First-principles data

compound  space group  theory  calculated bandgap [eV]
C2A (Ca2Al2O5)  Pbam, #55  HSE  4.62